LDA on r2SCAN+rVV10 geometries run on free-standing HfO2 slab (parent phase: monoclinic P21/c, orientation: (-111), cation layers: 6), with 2 H2O taken up on each face, doped with 1 Si for Hf per 44 Å² cell, dopants in the second cation layer (remark: not checked against measurements; sensitive to the arrangement of H) finished: vacuum-level step change ΔΔE_vac (doped minus undoped, dopant side minus opposite side) = -0.65 eV
PBEsol on r2SCAN+rVV10 geometries run on free-standing Hf0.5Zr0.5O2 slab (parent phase: monoclinic P21/c, orientation: (-111), cation layers: 6), Hf and Zr in alternate planes, with 2 H2O taken up on each face, doped with 1 Ge for Hf per 44 Å² cell, dopants in the middle layers (remark: not checked against measurements; sensitive to the arrangement of H; its sign can depend on which middle layer the dopants took) finished: doping-induced change in the vacuum-level step (face with the higher undoped vacuum level minus face with the lower) = 0.02 eV
LDA on r2SCAN+rVV10 geometries run on freestanding ZrO2 membrane with (101) faces and 6 cation layers, derived from the tetragonal P42/nmc polymorph, indexed on a 3.6 × 3.6 × 5.2 Å cell, with 2 H2O taken up on each face, doped with 2 N for O and 1 O vacancy per 45 Å² cell, dopants in the outermost cation layer (remark: not checked against measurements; sensitive to the arrangement of H) finished: vacuum-level step change ΔΔE_vac (doped minus undoped, dopant side minus opposite side) = -0.28 eV
LDA on r2SCAN+rVV10 geometries run on unsupported (111) nanosheet comprising 6 cationic layers of orthorhombic Pca21-HfO2, polar axis c, with 1 × (OH⁻ added on the positive face and H⁺ added on the negative face), doped with 2 Al for Hf and 1 O vacancy per 45 Å² cell, dopants in the outermost cation layer at the polarization's negative face (remark: not checked against measurements; includes a lasting rearrangement of the host; sensitive to the arrangement of H) finished: Δ[E_vac(+P face) − E_vac(−P face)] on doping = -0.91 eV
LDA on r2SCAN+rVV10 geometries run on unsupported (001) nanosheet comprising 6 cationic layers of orthorhombic Pca21-ZrO2, polar axis c, 1×2 cell, with 2 × (OH⁻ added on the positive face and H⁺ added on the negative face), doped with 2 Nd for Zr and 1 O vacancy per 53 Å² cell, dopants in the outermost cation layer at the polarization's positive face (remark: not checked against measurements; includes a lasting rearrangement of the host; sensitive to the arrangement of H) finished: Δ[E_vac(+P face) − E_vac(−P face)] on doping = -0.31 eV
r2SCAN on r2SCAN+rVV10 geometries run on unsupported (001) nanosheet comprising 6 cationic layers of orthorhombic Pca21-Hf0.5Zr0.5O2, polar axis c, Hf and Zr in alternate planes, 1×2 cell, with 2 × (OH⁻ added on the positive face and H⁺ added on the negative face), doped with 2 Ga for Hf and 1 O vacancy per 53 Å² cell, dopants in the outermost cation layer at the polarization's negative face (remark: not checked against measurements; includes a lasting rearrangement of the host; sensitive to the arrangement of H) finished: Δ[E_vac(+P face) − E_vac(−P face)] on doping = 0.02 eV